bare, unpassivated (-111) surface of the monoclinic polymorph of HfO2, surface Hf atom (bonded to 6 O, and to N of the adsorbate; 1.0 Å below the adsorbate-free surface's top heavy atom; one of 3 alike) beside the adsorbed product of the step Hf(NEtMe)4 → Hf(NEtMe)3* + NEtMe*, θ = 0.76 nm⁻² / HSE06 ΔSCF on r²SCAN+rVV10 geometries (remark: its lab check passed, but had no case like this; the product may have lower forms; less sure for a transition metal in a compound) / core-level Hf 4f7/2 binding-energy shift (relative to the substrate's own line): 0.00 eV